Calculated properties

| Compound | Space group | System | Functional | Result |
|---|---|---|---|---|
| Ti2FeCoSb2 | No. 122 | - | rev-vdW-DF2 | density of states within about 0.4 eV of the Fermi level 0.929 states/eV per atom; spin polarisation near the Fermi level -33.35 %; largest spin moment on one atom 0.981 μB |
| La2YSb2 | No. 127 | tin substitutional on antimony (SnSb), 1 in every 16 substituted | HSE06 | density of states within about 0.4 eV of the Fermi level 0.675 states/eV per atom |
| WRh3 | P63/mmc | Mg substituting for W, 1 in 6 | vdW-DF2 | density of states within about 0.4 eV of the Fermi level 0.740 states/eV per atom |
| Ti2Ni | No. 227 | bismuth substitutional on titanium (BiTi) (14-fold site), 1 in every 16 substituted | optPBE-vdW | density of states within about 0.4 eV of the Fermi level 1.418 states/eV per atom |